Computed values

With r2SCAN, we obtain for P-4m2 Si₃Ge with 7.5×10²⁰ Zn atoms/cm³ occupying 6.25% of the Ge positions (neutral dopants arranged periodically in an ordered alloy, fixed undoped r2SCAN cell, without spin-orbit interaction) (remark: not checked against measurements) a number of valence-band holes per acceptor of 2. Calculations on Mg-doped InSb (F-43m, 9.0×10²⁰ cm⁻³, 6.25% of In sites substituted) (ordered doping with neutral centers, lattice parameters constrained to undoped r2SCAN+rVV10 values, excluding spin-orbit coupling) with r2SCAN (remark: not checked against measurements) yield a number of valence-band holes per acceptor of 1. Calculations on boron-doped 3C-SiC (F-43m) with [B_Si] = 7.6×10²⁰ cm⁻³ (1.56% of that sublattice) (periodic neutral impurities, r2SCAN lattice of the undoped host, spin-orbit coupling neglected) with r2SCAN (remark: not checked against measurements) yield a number of valence-band holes per acceptor of 1.